Computed values

We ran r2SCAN on the (0 0 1) face of LuMoO4Br [No. 2] (O termination above Br and Mo, from the bulk band edges) and found that its ionization potential is 8.33 eV.
We ran HSE06 on the (02-21) surface of KIrF6 [R-3] (ending in F over half a plane of K and F, from the bulk band edges) and found that its ionization potential is 8.33 eV.